Computed values

Crystal	Space group	Method	Result
PoTeSe4	C2	rVV10	hole mass (harmonic mean over directions) 0.147 m_e; shear modulus (Hill average) 16.68 GPa; Young's modulus (Hill average) 42.13 GPa; highest zone-centre vibration of the computed cell 166.2 cm⁻¹; energy of mixing from TeSe2 and PoSe2 in the C2 structure 5.522 meV/atom; Poisson's ratio (Hill average) 0.263
Zn5Se2S2Te	Imm2	DFT-LDA	mean electron effective mass 0.11 m_e
CaNiZnAl2	I4mm	HSE06 hybrid DFT	density of states within about 0.2 eV of the Fermi level 0.449 states/eV per atom; shear modulus (Hill average) 24.03 GPa; Young's modulus (Hill average) 64.71 GPa; elastic constant C11 87.01 GPa; elastic constant C12 53.61 GPa; elastic constant C13 65.50 GPa
ScInCaSe3	Cmcm	r²SCAN0	calculated smallest direct gap 2.805 eV